cubic ordered LiBr0.25Cl0.75 (Pm-3m, cubic) / DD-RSH-CAM with spin-orbit coupling / calculated energy by which the lowest direct gap exceeds the band gap with the DD-RSH-CAM functional 0.02 eV